First-principles data

AM05 run on LuYNaF7 [Amm2, no. 38] (remark: doubtful) finished: directionally averaged hole effective mass (harmonic mean) = 3.172 m₀